Compound	Space group	System	Functional	Remark	Result
low quartz (silica)	-	lithium interstitial, total magnetic moment 0 μB for q = +1 and 1 μB for q = 0	DD-r²SCAN	one charge is never the lowest (negative U); such values missed their lab check	Franck–Condon shift d_FC in charge state +1, from the geometry of charge state 0 3.32 eV; Huang–Rhys factor S for relaxation in charge state +1 from the geometry of charge state 0 88; energy of the effective phonon mode at charge +1, 1D configuration coordinate for the +1/0 transition 35 meV; energy of the effective phonon mode at charge 0, 1D configuration coordinate for the +1/0 transition 38 meV; emission linewidth at 0 K for hole capture by the 0 charge state 0.85 eV
monoclinic hafnium oxide	P2_1/c	arsenic substitutional on oxygen, O site in a shell of 4 Hf, mean radius 2.20 Å, charge states +5 and +4 with net moments of 0 μB and 1 μB respectively, the +5 state being metastable	DD-r²SCAN	it has rearranged away from the named sites; one charge is never the lowest (negative U); an unsure charge correction; such values missed their lab check	Franck–Condon shift d_FC in charge state +5, from the geometry of charge state +4 1.66 eV; Huang–Rhys factor S for relaxation in charge state +5 from the geometry of charge state +4 58; energy of the effective phonon mode at charge +5, 1D configuration coordinate for the +5/+4 transition 25 meV; Franck–Condon shift d_FC in charge state +4, from the geometry of charge state +5 2.96 eV; Huang–Rhys factor S for relaxation in charge state +4 from the geometry of charge state +5 120; energy of the effective phonon mode at charge +4, 1D configuration coordinate for the +5/+4 transition 23 meV
β-silicon nitride	-	zinc substitutional on silicon, total magnetic moment 1 μB for q = -1 and 0 μB for q = -2	DFT-HSE06	such values missed their lab check	Franck–Condon shift d_FC in charge state -1, from the geometry of charge state -2 0.73 eV; Huang–Rhys factor S for relaxation in charge state -1 from the geometry of charge state -2 10; energy of the effective phonon mode at charge -1, 1D configuration coordinate for the -1/-2 transition 59 meV; Franck–Condon shift d_FC in charge state -2, from the geometry of charge state -1 0.88 eV; Huang–Rhys factor S for relaxation in charge state -2 from the geometry of charge state -1 11; energy of the effective phonon mode at charge -2, 1D configuration coordinate for the -1/-2 transition 69 meV
gallium nitride	-	gallium on the nitrogen site, total magnetic moment 0 μB for q = +4 and 1 μB for q = +3	DD-r²SCAN	one charge is never the lowest (negative U); such values missed their lab check	Franck–Condon shift d_FC in charge state +4, from the geometry of charge state +3 0.69 eV; Huang–Rhys factor S for relaxation in charge state +4 from the geometry of charge state +3 24; energy of the effective phonon mode at charge +4, 1D configuration coordinate for the +4/+3 transition 25 meV; Franck–Condon shift d_FC in charge state +3, from the geometry of charge state +4 0.76 eV; Huang–Rhys factor S for relaxation in charge state +3 from the geometry of charge state +4 23; energy of the effective phonon mode at charge +3, 1D configuration coordinate for the +4/+3 transition 28 meV